DFT results

Formula  Space group  Case  Method  Remark  Result
rutile SnO2  P42/mnm  Al on Sn's site next to F on O's site, in its lowest form at each charge  DD-r2SCAN  its two charges lie on unlike sites or axes; not checked against measurements  (+1/0) thermodynamic transition level above the valence band edge 0.99 eV; shift per unit pressure of the (+1/0) defect level measured from the valence band edge, E<sub>T</sub> − E<sub>V</sub> -6 meV/GPa; pressure coefficient of E<sub>C</sub> − ε(+1/0) 60 meV/GPa
4H-SiC  P6<sub>3</sub>mc  O<sub>i</sub> defect, total spin moment of 1 μB in the -1 charge state and 0 μB in the -2 charge state, with a metastable structure in the -1 charge state  DFT-HSE06  one charge is never the lowest (negative U)  (-1/-2) thermodynamic transition level above the valence band edge 0.90 eV; (-1/-2) thermodynamic transition level below the conduction band edge 2.24 eV